Calculated properties

r2SCAN run on Rb3Mn2Br7 (I4/mmm) (remark: not the ground state) finished: largest spin moment on one atom = 4.617 μB
TM run on FrRbMnF5 (Pmmm) finished: largest spin moment on one atom = 3.604 μB
r2SCAN+SOC run on gadolinium niobate (C2/c) finished: largest spin moment on one atom = 6.698 μB, largest orbital moment on one atom, in size = 0.007 μB
MGGAC run on CrSbSe (P213) finished: largest spin moment on one atom = 3.228 μB